Calculated properties

Compound, Symmetry, System, Method, Remark, Result
hexagonal lanthanum oxide, -, "pair made of an yttrium substitutional on lanthanum and a germanium substitutional on lanthanum, charge 0, spin 1/2, about Cs symmetry, nucleus: O with 1 Ge at 1.93 Å and 3 La at 2.51 to 2.53 Å, 1.93 Å from the atom with the most spin, mean of 2 alike", r2SCAN on HSE06 geometries, this charge is never the stable one; in a test radical the isotropic part was over 25% off the all-electron value, isotropic ¹⁷O hyperfine coupling a -103 MHz; axial ¹⁷O hyperfine coupling b (A∥ = a + 2b) -19.6 MHz
homogeneous gas-phase protolytic reaction between ZrClI3 and HI producing ZrI4 and HCl, -, -, ωB97X-D3(BJ), -, reaction entropy at 298 K and 1 bar -18.6 J/(mol K); zero-point contribution to the reaction enthalpy 2.2 kJ/mol
a-InGaZnO (In:Ga:Zn = 1:2:1), -, "Zn atom (bonded to 4 O; 3.63 Å from the defect) at interstitial H (charge -1; as H on metal; nearest metals In at 1.7 Å, Ga at 2.5 Å, Ga at 3.1 Å, Ga at 3.1 Å and In at 3.2 Å)", DFT-r2SCAN, such values missed their lab check; a learned potential made the glass; usually not the lowest form at this charge, quadrupole coupling C_Q of ⁶⁷Zn -25.4 MHz; field-gradient asymmetry η 0.52
"thermal ALD of Mo5Si3 on Si-terminated Mo5Si3(110) from Mo((CH3)3CN)2(N(CH3)2)2, then Si2Cl6, then H2", -, "doses: 10 Pa for 2 s then 100 Pa for 10 s then 100 Pa for 10 s, with 5 s purges", a mean-field microkinetic model on r2SCAN+rVV10//rev-vdW-DF2 (worse than guessing on published processes), "this model missed its lab check; growth from the precursor alone may be false; the model has no sink for the precursor's carbon, so any that stays limits growth; saturation is unsure, as dense layers rebuild the surface; no growth of Mo5Si3, with solid Si3N4 favoured; that may be false, as this functional puts deposition too far uphill", net Mo growth per cycle (100 °C) 0.00 atoms/nm²; net Si growth per cycle (100 °C) 0.00 atoms/nm²; net Mo growth per cycle (200 °C) 0.00 atoms/nm²; net Si growth per cycle (200 °C) 0.00 atoms/nm²; net Mo growth per cycle (300 °C) 0.00 atoms/nm²; net Si growth per cycle (300 °C) 0.00 atoms/nm²
a Ga dangling bond (backed by three N) near the interface of SiO2 on the polar faces of GaN, -, "0.7 Å into the GaN from interface 1, the Ga face, (0001), of GaN against SiO2, total charge 0, reaction: Ga• + NH3 → Ga-NH2 + H", HSE06 + transition-state theory with a kT/h prefactor, "one path at one site in one model; the dangling bond's spin starts on another atom; the released atom ends up bonded, not free; only one step of a longer route, starting from an intermediate; not checked against measurements", log10 of the zero-point-corrected forward rate per second (at 125 °C) -4.0; log10 of the zero-point-corrected forward rate per second (at 400 °C) 3.1; log10 of the zero-point-corrected reverse rate per second (at 125 °C) 10.1; log10 of the zero-point-corrected reverse rate per second (at 400 °C) 11.5
clean Pd(111), -, "O atom (bonded to H and C) of intact adsorbed acetic acid, surface coverage 0.95 nm⁻²", PBEsol ΔSCF on r2SCAN+rVV10 geometries, not checked against measurements, "core-level O 1s binding-energy shift (relative to O bonded to H and C in gaseous AcOH, after adding the adsorbate-free surface's work function) -1.89 eV"
4H-SiC, P63mc, "Mg on Si's site next to interstitial F, on the quasi-cubic site of Si, net spin 1 μB at charge 0 and 0 μB at charge -1", r2SCAN + one-dimensional multiphonon theory with HSE06 coupling, "one vibration describes it poorly; other routes probably dominate; such values missed their lab check badly, and real capture can be far faster", direct multiphonon capture cross-section at 300 K (electron capture at charge 0) 1.2e-24 cm²
the reaction Hf(N(CH3)2)Cp(NH)* → Hf(N(CH3)2)(Cp)* + NH* on Hf/N-terminated HfN(100), -, -, harmonic transition-state theory on rev-vdW-DF2, this method missed its lab check on barriers, "log10 of the forward rate constant in s⁻¹ (200 °C) -8.7; log10 of the forward rate constant in s⁻¹ (300 °C) -4.9; log10 of the forward rate constant in s⁻¹ (400 °C) -2.2; log10 of the backward rate constant in s⁻¹ (300 °C, per site at unit coverages) 9.0"